Simulation summary

| crystal | symmetry | case | functional | remark | result |
|---|---|---|---|---|---|
| trigonal GaAl2As3 | #157 | - | DFT-r2SCAN | - | enthalpy of formation -0.56 eV atom⁻¹ |
| tetragonal SrWS4 | #88 | - | r2SCAN+SOC | - | hole eff. mass (directional harmonic avg.) 1.482 m0 |
| trigonal Hf4Al2CF | #164 | - | PET-MAD-S 1.6 (machine-learned potential) | - | compression modulus 114 GPa |
| trigonal PNS | #145 | - | r2SCAN+D4 | - | volume 16.1 A^3/atom |
| tetragonal Li2RaGeSe4 | #121 | biaxially strained by +1.6% in the (001) plane, cell otherwise fixed | PET-MAD-S 1.6 (machine-learned potential) | - | lowest zone-centre optic mode frequency (negative when imaginary) 52.90 1/cm |
| trigonal Ga3Al2BP6 | #156 | - | GFN1-xTB (tight binding) | - | lowest zone-centre optic mode frequency (negative when imaginary) 49.21 1/cm |
| rhombohedral Hg2Pb5S4Se3 | #160 | - | PET-OMat-S (machine-learned potential) | - | lowest zone-centre optic mode frequency (negative when imaginary) -44.19 1/cm |
| tetragonal ordered Mg0.5Cd0.5SiSb2 | #82 | - | DFT-r2SCAN | doubtful | conduction-band effective mass 0.19 m0 |